{"compound": "silicon-doped AlAs (F-43m) with a dopant concentration of 6.8×10²⁰ atoms/cm³ (3.12% of the arsenic replaced)", "system": "periodically repeated neutral dopants, lattice constants fixed at the undoped r2SCAN values, no SOC", "method": "TASK on r2SCAN geometries", "remark": "not checked against measurements", "spectral weight of the unfolded band at the Fermi surface [%]": 68, "Si character of the band at the Fermi surface [%]": 13, "fraction of the band on the replaced host atom prior to doping, at the Fermi surface [%]": 2.6}
{"compound": "3C-SiC (F-43m) with Be on 6.25% of the Si sites (3.0×10²¹ cm⁻³)", "system": "periodic array of neutral dopants, at the undoped r2SCAN lattice, site symmetry -43m, no spin-orbit coupling", "method": "TASK on r2SCAN geometries", "remark": "not checked against measurements; another form is close in energy, and other methods may prefer it; the band is ill-defined at some k-points", "spectral weight of the unfolded band at the Fermi surface [%]": 65, "Be character of the band at the Fermi surface [%]": 4.0, "fraction of the band on the replaced host atom prior to doping, at the Fermi surface [%]": 1.8}